Calculated properties

Crystal & Case & Theory & Remark & Lowest energy barrier for one F jump between sites at charge state -1 [eV] \\
\hline
interstitial fluorine in amorphous indium zinc oxide (In:Zn = 1:2) & averaged over sites & DD-PBE0 & a learned potential made the glass; not checked against measurements; a lower hop is often missed; one hop doesn't show how mobile it is & 0.98 \\